| Crystal | Space group | Case | Theory | Average volume per atom [Å³/atom] |
|---|---|---|---|---|
| NaBC | P-6m2 | - | LDA | 9 |
| Hg2Mg2Se3Te | P-4m2 | -0.8% biaxial strain in the (100) plane | GGA-PBEsol | 29 |